## ScNbRu2 in Pmma
r²SCAN results
ε″ (interband, 0.5 eV): 31
ε″ (interband, 0.75 eV): 33
ε″ (interband, 1 eV): 29
ε″ (interband, 1.25 eV): 27
ε″ (interband, 1.5 eV): 27
ε″ (interband, 2 eV): 33

## Sc4C2Bi in R-3m
r²SCAN results
ε″ (interband, 3 eV): 9.5
ε″ (interband, 5 eV): 7.2

## MgAg2Au6 in C2/m
r²SCAN results
ε″ (interband, 0.5 eV): 47
ε″ (interband, 0.75 eV): 37
ε″ (interband, 1 eV): 20
ε″ (interband, 1.25 eV): 12
ε″ (interband, 1.5 eV): 9.4
ε″ (interband, 2 eV): 4.3

## Mn3Co in I4/mmm
r²SCAN results
ε″ (interband, 3 eV): 20
ε″ (interband, 5 eV): 7.0

## Sr2NiCuGe4 in Amm2
r²SCAN results
ε″ (interband, 3 eV): 12
ε″ (interband, 5 eV): 6.9

## Hf2CoRh in P4/mmm
r²SCAN results
ε″ (interband, 3 eV): 16
ε″ (interband, 5 eV): 13

## Sr2TaNb4O9 in P4/mmm
r²SCAN results
ε″ (interband, 3 eV): 5.5
ε″ (interband, 5 eV): 3.7

## PdAuZn6 in P4/mmm
r²SCAN results
ε″ (interband, 3 eV): 8.2
ε″ (interband, 5 eV): 5.3

## Ti4W2Ge5 in Ibam
r²SCAN results
ε″ (interband, 0.5 eV): 68
ε″ (interband, 0.75 eV): 51
ε″ (interband, 1 eV): 41
ε″ (interband, 1.25 eV): 31
ε″ (interband, 1.5 eV): 25
ε″ (interband, 2 eV): 20

## MgRhCuGa in F-43m
r²SCAN results
ε″ (interband, 3 eV): 8.1
ε″ (interband, 5 eV): 6.6

## Mg5Rh2 in Ibam
r²SCAN results
ε″ (interband, 0.5 eV): 46
ε″ (interband, 0.75 eV): 38
ε″ (interband, 1 eV): 40
ε″ (interband, 1.25 eV): 33
ε″ (interband, 1.5 eV): 23
ε″ (interband, 2 eV): 16

## Mg2CuAu in Fm-3m
r²SCAN results
ε″ (interband, 0.5 eV): 27
ε″ (interband, 0.75 eV): 13
ε″ (interband, 1 eV): 19
ε″ (interband, 1.25 eV): 27
ε″ (interband, 1.5 eV): 20
ε″ (interband, 2 eV): 23